Task: estimate the r2SCAN result for the (001) facet of orthorhombic strontium orthostannate (Sr2SnO4) in Cmce, #64.
Answer: surface formation energy 1.05 J/m²

Q: What does r2SCAN give for tetragonal RhNiP(110) surface in P4/nmm, #129 (spin polarization neglected)?
A: The surface formation energy is 1.70 J/m².

Task: estimate the r2SCAN result for orthorhombic AlGa2Hf2(111) surface in Fdd2, #43.
Answer: surface formation energy 1.92 J/m²

Task: estimate the r2SCAN result for the (010) surface of Ag2CdGeTe3Se in Cm (remark: perhaps lowered by a distortion).
Answer: surface formation energy 0.36 J/m²

Task: estimate the r2SCAN result for tetragonal Y2PbO2(102) surface in I4/mmm, #139.
Answer: surface formation energy 0.86 J/m²

Q: What does r2SCAN give for rhombohedral SnMo3Nb3Si(01-12) surface in R3, #146?
A: The surface formation energy is 2.48 J/m².

Task: estimate the r2SCAN result for the (001) surface of Ga16Ge7SiS8 in I-4.
Answer: surface formation energy 0.88 J/m²

Q: What does r2SCAN+rVV10 give for tetragonal Cd2KSb2(201) surface in P4/nmm, #129?
A: The surface formation energy is 0.46 J/m².

Q: What does r2SCAN give for the (101) surface of MgNiIr in Imma?
A: The surface formation energy is 1.80 J/m².

Q: What does r2SCAN give for the (001) surface of CaZn7Te8O32 in C2?
A: The surface formation energy is 0.90 J/m².

Task: estimate the PBEsol result for the (11-1) surface of Ba8Sr7Bi8In8IrO48 in P1.
Answer: surface formation energy 0.92 J/m²

Task: estimate the LDA result for hexagonal Ni8LaSrB2(10-12) surface in P6/mmm, #191 (spin polarization neglected).
Answer: surface formation energy 2.07 J/m²

Q: What does r2SCAN give for monoclinic ordered CuGa0.0625Al0.9375SeS(201) surface in C2, #5?
A: The surface formation energy is 0.53 J/m².

Q: What does r2SCAN give for hexagonal K3Ta3O12B2(10-10) surface in P-62m, #189?
A: The surface formation energy is 1.12 J/m².

Task: estimate the r2SCAN result for the (133) surface of VW4Mo4 in Fmmm.
Answer: surface formation energy 3.29 J/m²

Task: estimate the r2SCAN+rVV10 result for tetragonal BeCdS2(102) surface in I-42d, #122.
Answer: surface formation energy 0.67 J/m²

Task: estimate the r2SCAN result for monoclinic Zr6CN2(10-1) surface in C2/m, #12.
Answer: surface formation energy 1.78 J/m²

Q: What does r2SCAN+rVV10 give for the (100) surface of MgCd2Te3 in I-4m2?
A: The surface formation energy is 0.41 J/m².

Task: estimate the r2SCAN result for monoclinic Nb4TiC4(31-2) surface in C2/m, #12.
Answer: surface formation energy 2.00 J/m²

Task: estimate the r2SCAN+rVV10 result for the (332) surface of Sc4C3 in I-43d (remark: may be polar).
Answer: surface formation energy 2.31 J/m²

Q: What does r2SCAN give for the (105) facet of tetragonal strontium bismuth tantalate (SrBi2Ta2O9) in I4/mmm, #139?
A: The surface formation energy is 0.97 J/m².

Task: estimate the r2SCAN+rVV10 result for the (310) surface of Co7Pt3 in C2/m.
Answer: surface formation energy 2.53 J/m²

Task: estimate the r2SCAN+rVV10 result for triclinic Ba3Te4O11(100) surface in P-1, #2.
Answer: surface formation energy 0.51 J/m²

Task: estimate the r2SCAN result for the (211) facet of tetragonal pentaniobium trisilicide (Nb5Si3) in I4/mcm, #140.
Answer: surface formation energy 2.63 J/m²

Task: estimate the r2SCAN result for the (102) surface of Mg7Au2In in I4/mmm.
Answer: surface formation energy 0.85 J/m²

Task: estimate the r2SCAN result for monoclinic GaBaN(11-2) surface in C2/m, #12.
Answer: surface formation energy 0.55 J/m²

Q: What does r2SCAN give for the (010) surface of Y2NiAlGe5 in Amm2 (no spin)?
A: The surface formation energy is 1.18 J/m².

Q: What does r2SCAN give for the (10-11) surface of YIr3Ga2 in P6/mmm?
A: The surface formation energy is 1.84 J/m².

Q: What does r2SCAN+rVV10 give for rhombohedral MgSc2O(10-14) surface in R-3m, #166?
A: The surface formation energy is 1.18 J/m².

Task: estimate the r2SCAN result for trigonal Co3Fe2Si(10-13) surface in P-3m1, #164.
Answer: surface formation energy 2.56 J/m²

Q: What does r2SCAN give for cubic AlPt2Mg(110) surface in Fm-3m, #225?
A: The surface formation energy is 1.17 J/m².

Q: What does r2SCAN give for tetragonal SnTiO3(100) surface in I4/m, #87?
A: The surface formation energy is 0.29 J/m².